Calculated properties

## Sc3Ni4Ge4 [Immm], r2SCAN structure, axes a < b < c
r2SCAN with spin–orbit coupling results
Sharvin conductance per unit area through the (111) plane: 0.355 ×10¹⁵ S/m²

## tetragonal Sc₂Ni₂In [P4/mbm], r2SCAN structure
r2SCAN with spin–orbit coupling results
Sharvin conductance per unit area through the (001) plane: 0.497 ×10¹⁵ S/m²
Sharvin conductance per unit area through the (100) plane: 0.303 ×10¹⁵ S/m²
Sharvin conductance per unit area through the (110) plane: 0.294 ×10¹⁵ S/m²
Sharvin conductance per unit area through the (101) plane: 0.502 ×10¹⁵ S/m²
Sharvin conductance per unit area through the (111) plane: 0.491 ×10¹⁵ S/m²